monoclinic RbNdW₂O₈ (space group C2/c), at 300 K by DFT (r2SCAN) -> lattice thermal conductivity (a) 2.7 W/(m K), lattice thermal conductivity (b) 2.5 W/(m K), lattice thermal conductivity (c) 3.1 W/(m K)
half-Heusler VRuSb (space group F-43m), at 600 K by DFT (r2SCAN) -> lattice thermal conductivity 7.8 W/(m K), isotopically pure lattice thermal conductivity 7.9 W/(m K), lattice thermal conductivity in 100 nm grains 5.5 W/(m K), lattice thermal diffusivity 3.5 mm²/s, isochoric heat capacity 2.25 MJ/(m³ K), heat capacity weighted anharmonic linewidth percent of frequency 1.3
Mn3TiS6 (space group R3), at 600 K by DFT (r2SCAN) (remark: metallic, and in good metals electrons carry most of the heat; the lattice part leaves out scattering by electrons, so may be too high) -> lattice thermal conductivity 1.7 W/(m K), isotopically pure lattice thermal conductivity 1.7 W/(m K), lattice thermal conductivity in 100 nm grains 1.5 W/(m K), lattice thermal diffusivity 0.76 mm²/s, isochoric heat capacity 2.21 MJ/(m³ K), heat capacity weighted anharmonic linewidth percent of frequency 6.6
Sr2CuO2I2 (space group I4/mmm), at 300 K by r2SCAN+rVV10 -> lattice thermal conductivity (a) 4.7 W/(m K), lattice thermal conductivity (b) 4.7 W/(m K), lattice thermal conductivity (c) 0.70 W/(m K)
trigonal Dy₂O₃ (space group P3̄m1), at 300 K by DFT (r2SCAN) -> lattice thermal conductivity 5.9 W/(m K), isotopically pure lattice thermal conductivity 5.9 W/(m K), lattice thermal conductivity in 100 nm grains 4.4 W/(m K), lattice thermal diffusivity 2.3 mm²/s, isochoric heat capacity 2.51 MJ/(m³ K), heat capacity weighted anharmonic linewidth percent of frequency 3.0
8H-SiC (space group P6₃mc), at 300 K by DFT (r2SCAN) -> lattice thermal conductivity (a) 400 W/(m K), lattice thermal conductivity (b) 400 W/(m K), lattice thermal conductivity (c) 260 W/(m K) [lab value: SiC (4H, P63mc): thermal conductivity = 345 W/(m K) (single crystal, along c, 300 K, semi-insulating); SiC (6H, P63mc): thermal conductivity = 4.9 W/(cm K) (single crystal, in the basal plane, 300 K, n-type, N impurity 1e17 per cm3, longitudinal heat flow)]
orthorhombic TiRu₃O₈ (space group Immm), at 600 K by DFT (r2SCAN) (remark: metallic, and in good metals electrons carry most of the heat; the lattice part leaves out scattering by electrons, so may be too high) -> lattice thermal conductivity 7.9 W/(m K), isotopically pure lattice thermal conductivity 7.9 W/(m K), lattice thermal conductivity in 100 nm grains 5.7 W/(m K), lattice thermal diffusivity 2.2 mm²/s, isochoric heat capacity 3.60 MJ/(m³ K), heat capacity weighted anharmonic linewidth percent of frequency 3.2
O3-type NaCrO₂, at 300 K by r2SCAN+U -> lattice thermal conductivity (a) 32 W/(m K), lattice thermal conductivity (b) 32 W/(m K), lattice thermal conductivity (c) 11 W/(m K)
orthorhombic Ho₂SiO₄S (space group Pbcm), at 300 K by DFT (r2SCAN) -> lattice thermal conductivity 3.5 W/(m K), isotopically pure lattice thermal conductivity 3.5 W/(m K), lattice thermal conductivity in 100 nm grains 2.7 W/(m K), lattice thermal diffusivity 1.5 mm²/s, isochoric heat capacity 2.26 MJ/(m³ K), heat capacity weighted anharmonic linewidth percent of frequency 1.9
rhombohedral CrWF₆ (space group R3̄), at 300 K by r2SCAN+U -> lattice thermal conductivity 9.2 W/(m K), isotopically pure lattice thermal conductivity 9.2 W/(m K), lattice thermal conductivity in 100 nm grains 6.3 W/(m K), lattice thermal diffusivity 3.5 mm²/s, isochoric heat capacity 2.62 MJ/(m³ K), heat capacity weighted anharmonic linewidth percent of frequency 2.3
orthorhombic ZnTa₂O₆ (space group Pbcn), at 600 K by DFT (r2SCAN) -> lattice thermal conductivity (a) 2.0 W/(m K), lattice thermal conductivity (b) 1.6 W/(m K), lattice thermal conductivity (c) 2.4 W/(m K)
rhombohedral ordered Mg₀.₅Cd₀.₅Se₀.₅S₀.₅ (space group R3m), at 300 K by r2SCAN+rVV10 -> lattice thermal conductivity (a) 9.5 W/(m K), lattice thermal conductivity (b) 9.5 W/(m K), lattice thermal conductivity (c) 6.5 W/(m K)
rhombohedral ordered Ga₀.₂₅Al₁.₇₅O₃ (space group R3̄), at 300 K by DFT (r2SCAN) -> lattice thermal conductivity 19 W/(m K), isotopically pure lattice thermal conductivity 19 W/(m K), lattice thermal conductivity in 100 nm grains 9.8 W/(m K), lattice thermal diffusivity 6.2 mm²/s, isochoric heat capacity 3.10 MJ/(m³ K), heat capacity weighted anharmonic linewidth percent of frequency 0.88
MgZnTi2O6 (space group R3), at 600 K by DFT (r2SCAN) -> lattice thermal conductivity 3.4 W/(m K), isotopically pure lattice thermal conductivity 3.4 W/(m K), lattice thermal conductivity in 100 nm grains 2.8 W/(m K), lattice thermal diffusivity 0.92 mm²/s, isochoric heat capacity 3.72 MJ/(m³ K), heat capacity weighted anharmonic linewidth percent of frequency 6.0
monoclinic Zn₂Mn₃O₈ (space group C2/m), at 600 K by r2SCAN+U -> lattice thermal conductivity (a) 4.7 W/(m K), lattice thermal conductivity (b) 6.1 W/(m K), lattice thermal conductivity (c) 7.8 W/(m K)
orthorhombic ordered BaSe₀.₂₅S₀.₇₅ (space group Cmmm), at 300 K by r2SCAN+rVV10 -> lattice thermal conductivity (a) 5.2 W/(m K), lattice thermal conductivity (b) 4.8 W/(m K), lattice thermal conductivity (c) 5.8 W/(m K)